Calculated properties

Within MACE-MPA-0 (machine-learned potential), Sr8Pt3Au5As8 [Amm2, no. 38] is found to have a formation energy of -0.97 eV per atom.
The (001) surface of TiMo2 [Fmmm] (13.1 Å film) was studied in DFT (LDA), where its work function equals 4.78 eV.
Within DFT (r2SCAN), NbMnP(010) surface [Pnma, no. 62] (slab thickness = 7.2 Å) (remark: doubtful) is found to have a work function of 4.23 eV.
Within rigid-ion Morse (force field), SnGeO4 [Cmmm, no. 65] is found to have a volume of 10.6 Å³ per atom.
W2Mo3(100) surface [C2/m, no. 12] (slab thickness = 19.2 Å) was studied in DFT (PBE) (remark: doubtful: it includes the strain energy of another functional's geometry), where its surface energy equals 3.10 J/m².
Within HSEsol, In2AsSb(11-20) surface [P3m1, no. 156] (slab thickness = 9.1 Å) is found to have an electron affinity of 3.96 eV.
A Mn_Ti center in Hf2Ti2C3N [R-3m, no. 166] (1 out of 8) was studied in DFT (PBE), where its substitution energy equals 2.82 eV.
The (11-20) surface of TaNbN2 [P-6m2] (4.4 Å film) was studied in vdW-DF-cx (remark: doubtful: it includes the strain energy of another functional's geometry), where its surface energy equals 3.72 J/m².
Within hybrid DFT (HSE06), NaLiNb2O6 [R3, no. 146] (remark: doubtful: it includes the strain energy of another functional's geometry) is found to have an energy of mixing from LiNbO3 and NaNbO3 in the R-3 structure of 9.432 meV/atom.
Ti2CN(10-10) surface [R-3m, no. 166] (slab thickness = 4.3 Å) was studied in DFT (PBEsol), where its surface energy equals 3.64 J/m².
Ga4AlP2As3 [R3m, no. 160] was studied in PET-OMat-S (machine-learned potential), where its formation energy equals -0.40 eV per atom.
Within PW91, MnCoP [Pnma] (remark: doubtful: it includes the strain energy of another functional's geometry) is found to have a formation energy of -0.63 eV per atom.
TaMoSe4 [Cm, no. 8] was studied in PET-OMat-S (machine-learned potential) (remark: doubtful: it includes the strain energy of another functional's geometry), where its formation energy equals -0.73 eV per atom.
Ca2PtZn(010) surface [Amm2, no. 38] (slab thickness = 8.5 Å) was studied in PET-OMat-S (machine-learned potential), where its surface energy equals 0.62 J/m².
Within DFT (r2SCAN), Ge substituting for Sn in SnSe2O6 [Pa-3] (1 in 4) is found to have a lattice constant a of 8.125 Å and a mean distance from the doped site to its 6 nearest neighbours of 1.893 Å.
BN(110) surface [F-43m, no. 216] (slab thickness = 3.8 Å) was studied in DFT (PBEsol), where its surface energy equals 3.42 J/m².
ZrTiNiSi3(010) surface [Amm2, no. 38] (slab thickness = 5.6 Å) was studied in DFT (r2SCAN), where its density of states within about 0.2 eV of the Fermi level equals 0.928 states/eV per atom.
Within DFT (PBEsol), Hf3InN4 [Pm-3m, no. 221] is found to have a volume of 11.8 Å³ per atom.
Within SevenNet-0 (machine-learned potential), a neutral Vac_O center (site 4 of 4) in Mg2GeO4 [Imma, no. 74] (relative to the pure elements, supercell of 28 atoms) is found to have a formation energy of 4.58 eV.
Within PBE+D3, the (100) surface of rutile GeO2 [P42/mnm] (8.9 Å film) is found to have an ionization potential of 8.41 eV.
Within DFT (PBEsol), Au2SiPSb [Amm2] is found to have a density of 9.003 g/cm³, a mean distance to the nearest neighbour of 2.417 Å, a lattice constant a of 10.25 Å, a lattice constant b of 3.534 Å, a lattice constant c of 11.71 Å and a mean distance from Si to its nearest neighbour of 2.355 Å.
Within WC, ZrGa2-type TiAl2(010) surface (slab thickness = 12.2 Å) (remark: doubtful: it includes the strain energy of another functional's geometry) is found to have a surface energy of 1.72 J/m².
Within DFT (r2SCAN), a neutral Si vacancy (site 3 of 4) in SnSi4C2Ge3 [Cm] (30-atom cell) is found to have a density of states within about 0.4 eV of the Fermi level of 0.188 states/eV per atom.
Within DFT (PBE), W4GaS8 [F-43m] (remark: doubtful) is found to have a density of states within about 0.4 eV of the Fermi level of 0.374 states/eV per atom.
Within HSE06@PBE, Zn2GeS4(101) surface [I-42m, no. 121] (slab thickness = 14.0 Å) is found to have a calculated band gap of 3.68 eV.
The (110) surface of zinc-blende GaSb [F-43m] (4.4 Å film) was studied in r2SCAN+D4, where its electron affinity equals 3.83 eV. As measured, the (110) surface of GaSb (F-43m) has an electron affinity of 4.06 eV (single crystal, (110) face, photoelectric threshold minus gap).
The (100) surface of Pt2Ni3 [C2/m] (11.2 Å film) was studied in DFT (PBEsol), where its density of states within about 0.2 eV of the Fermi level equals 1.646 states/eV per atom, its spin polarisation near the Fermi level equals -71.89 % and its largest spin moment on one atom equals 0.853 μB.
Within PBE+D3(BJ), Cl substituting for S (next to 3 Ta) in TaWS2Se2 [P3m1] (1 in 8) is found to have a lattice constant a of 3.285 Å, a lattice constant c of 12.42 Å, a mean distance from the doped site to its 3 nearest neighbours of 2.554 Å and a change in volume per atom of 0.346 %.
Within PET-OMAD-S+D3(BJ) (machine-learned potential), cubic GaN(110) surface (slab thickness = 6.4 Å) is found to have a surface energy of 2.28 J/m².
A Mg_Sb center in GeSb2Te4 [R-3m, no. 166] (1 out of 8) was studied in DFT (PBEsol), where its density of states within about 0.4 eV of the Fermi level equals 0.392 states/eV per atom.
Within HSE06@PBE, the (010) surface of HfSiO4 [Cmmm] (6.5 Å film) is found to have an ionization potential of 8.63 eV.
Within DFT (PBEsol), BaSbBr(010) surface [Fdd2, no. 43] (slab thickness = 5.1 Å) is found to have a surface energy of 0.31 J/m².